DFT results

| Compound | Space group | System | Method | GGA-RPBE energy gap [eV] |
|---|---|---|---|---|
| BaAl₂ | Fd3̄m | compare: elements | RPBE | 0.00 |
| Na₂AlSi | P4/nmm | compare: mixture | RPBE | 0.00 |
| LiIn₃Bi | P4mm | compare: mixture | RPBE | 0.00 |
| CaSn₃ | Pm3̄m | compare: mixture | RPBE | 0.00 |
| Zr₈P₇ | Fm3̄m | compare: mixture | RPBE | 0.00 |
| MgPtGe | F4̄3m | compare: structure | RPBE | 0.00 |
| SrCu₂Si₂ | I4/mmm | compare: mixture | RPBE | 0.00 |
| Y₅PdTe₄ | R3̄m | compare: mixture | RPBE | 0.00 |